bare wurtzite ZnO(10-10) surface, surface Zn atom (bonded to 3 O, and to O of the adsorbate; level with the adsorbate-free surface's top heavy atom) beside intact adsorbed EtOH, coverage 0.75 × 10¹⁴ cm⁻² by r²SCAN ΔSCF on r²SCAN+rVV10 geometries => core-level Zn 2p3/2 binding-energy shift (relative to the substrate's own line) 0.20 eV, initial-state part of the Zn 2p3/2 shift (relative to the substrate's own line) 0.00 eV, final-state (screening) part of the Zn 2p3/2 shift (relative to the substrate's own line) 0.20 eV
O vacancy transport along the (-101) twin in m-HfO2, defect charge 0 by DFT (PBEsol) (remark: the same calculation in r2SCAN missed its lab check) => migration barrier (along [-10-1]) 1.48 eV
Ga-Zn-O in the amorphous phase (Ga:Zn at. ratio 2:1), O atom (bonded to 1 Ga and 2 Zn; 2.62 Å from the defect) at an O vacancy with one H 2.2 Å away (charge -1; as H on metal; the missing O was bonded to 2 Ga and 1 Zn; the metals nearest to the vacant site are Ga at 1.2 Å, Zn at 1.9 Å, Ga at 2.4 Å, Ga at 2.7 Å and Zn at 3.1 Å) by HSE06 on r²SCAN geometries (remark: such values missed their lab check; a learned potential made the glass; metals trap two of the electrons) => quadrupole coupling C_Q of ¹⁷O 6.17 MHz
OH-terminated m-ZrO2(-111) (4.5 bridging OH nm⁻²), As atom (bonded to 3 H, and to Zr of the surface) of intact adsorbed AsH3, coverage 0.75 × 10¹⁴ cm⁻² by PBEsol ΔSCF on r²SCAN+rVV10 geometries (remark: not checked against measurements) => core-level As 3d5/2 binding-energy shift (relative to As bonded to 3 H in gaseous AsH3) -1.02 eV
Al_i in amorphous GeSe, defect charge +2, ensemble average over cells by DFT (r2SCAN) (remark: a learned potential made the glass; charge or spin leaves the guest in some cells) => Bader charge of Al (at the transition state of migration) 2.13 e, net spin moment (at the transition state of migration) 1 μB, distance from Al to its nearest atom (at the transition state of migration) 2.32 Å, strain energy of the glass (at the transition state of migration) 2.96 eV
rhombohedral lanthanum aluminium oxide, magnesium on the aluminum site neighboring interstitial hydrogen (Mg_Al–H_i), charge 0, atom: Mg with 1 H at 1.88 Å and 6 O at 1.91 to 2.10 Å, part of the defect by DFT (r2SCAN) => Bader charge of Mg (ground state) 1.65 e
gaseous benzotriazole by binary-encounter-Bethe (BEB) theory on G0W0 levels//ωB97X-D3(BJ) (remark: not checked against measurements) => total electron-impact ionization cross section at 70 eV 18.5 Å², total electron-impact ionization cross section at 100 eV 18.2 Å², total electron-impact ionization cross section at 200 eV 14.6 Å², total electron-impact ionization cross section at 500 eV 8.69 Å², total electron-impact ionization cross section at 1000 eV 5.29 Å²
the reaction SiHCl3* → SiHCl2* + Cl* on Si-terminated NiSi2(111) precovered with 1.7 PF3 per nm², 1.15 nm² cell by harmonic transition-state theory on optB88-vdW//rev-vdW-DF2 (remark: the same calculation in rev-vdW-DF2 missed its lab check on clean surfaces' barriers; DFT didn't follow the whole path) => log10 of the forward rate constant in s⁻¹ (200 °C) 7.6, log10 of the forward rate constant in s⁻¹ (300 °C) 8.4, log10 of the forward rate constant in s⁻¹ (400 °C) 9.0, log10 of the reaction probability per collision from the gas (300 °C, if the layer doesn't block it) -2.7
product complex of the gas-phase protolysis Rh(EtCp)(chd) + HI → Rh(chd)I + EtCpH, singlet; EtCpH: 1-ethylcyclopentadiene, chd: 1,3-cyclohexadiene by ωB97M-V//ωB97X-D3(BJ) (remark: not checked against measurements) => enthalpy at 298 K relative to the separated reactants -47.6 kJ/mol
bilayer of H-WSeTe (Se-W-Te from the bottom) on H-WSeTe (Te-W-Se from the bottom) in AbA BaB stacking, stacking sequence read from the bottom up, capital letters denote anions by rev-vdW-DF2 with spin-orbit coupling (remark: not checked against measurements) => valence band maximum relative to the vacuum above (at Γ) -4.319 eV, share of the valence band maximum on layer 1 from the bottom 50 %, share of the valence band maximum on layer 2 from the bottom 50 %, conduction band minimum relative to the vacuum above (at 0.58 of the way from Γ to K) -3.547 eV, share of the conduction band minimum on layer 1 from the bottom 50 %, share of the conduction band minimum on layer 2 from the bottom 50 %
IrSi in Pnma, interstitial V by DFT (r2SCAN) => Bader charge of V 1.05 e, magnetic moment of V 0.73 μB, relaxation volume 18.0 Å³, shortest V-Si distance 2.32 Å, shortest V-Ir distance 2.42 Å
In-Ga-O in the amorphous phase (In:Ga at. ratio 1:2), O vacancy holding one H (charge 0; as H on metal; the missing O was bonded to 2 In and 2 Ga; nearest metals Ga at 1.8 Å, In at 2.0 Å, In at 2.3 Å, Ga at 2.5 Å and Ga at 3.7 Å) by hybrid DFT (HSE06) (remark: not checked against measurements; a learned potential made the glass; it may ionize in a larger cell) => energy relative to the mean of the two neighbouring charge states (positive if this form is never stable) 0.88 eV